Simulation summary

With HSE06 on r²SCAN geometries, we obtain for an In atom (bonded to 6 O at 2.09 to 2.23 Å) in amorphous In-Ga-Zn-O (In:Ga:Zn = 3:2:1) (defect-free, quenched sample 4) (remark: such values missed their lab check, which had only other elements; a learned potential made the glass) a ¹¹⁵In nuclear quadrupole coupling constant (C_Q) of -186 MHz.